DFT results

Calculations on Pb2Cr3As2O2 (I-4m2, No. 119) with DFT (LDA) yield an electronic DOS in a window of about ±0.2 eV centered on the Fermi energy of 0.689 states/eV per atom, a DOS spin polarization near EF of 49.08 % and a largest single-site spin moment (m_max) of 3.004 μ_B.

With DFT (PBEsol), we obtain for Ni2GeSi (Pmc21, No. 26) (uniaxial [100] strain of +1.6%, laterally clamped) (remark: doubtful: the k-mesh, or the interpolation on it, may be too coarse) an electronic DOS in a window of about ±0.2 eV centered on the Fermi energy of 0.275 states/eV per atom.